Within hybrid DFT (HSE06), vanadium at the Zr position in zircon-type ZrSiO4 (remark: this method missed its lab check on levels) is found to have a zero-phonon energy for electron capture at a centre of charge 0 of 4.05 eV, a relaxation energy for electron capture in charge state 0 of 1.35 eV, a mean phonon energy of the q → q − 1 electron-capture transition with q = 0 of 69 meV, a Huang–Rhys factor (lower bound) for electron capture in the 0 charge state of 19.7, a classical electron capture barrier for charge state 0 of 1.35 eV and an emission peak energy for radiative electron capture in charge state 0 of 2.70 eV.